gas-phase reaction ZnCl(OAc) → ZnCl + OAc by PBE0-D3(BJ) => shortest Zn-O distance to the leaving ligand in the reactant 2.000 angstrom, longest Zn–O distance to the leaving group in the reactant 2.003 angstrom, summed Wiberg-Mayer bond order to the departing ligand 0.42, QTAIM charge of the leaving ligand in the reactant -0.65 e, De to unrelaxed fragments 423 kJ mol⁻¹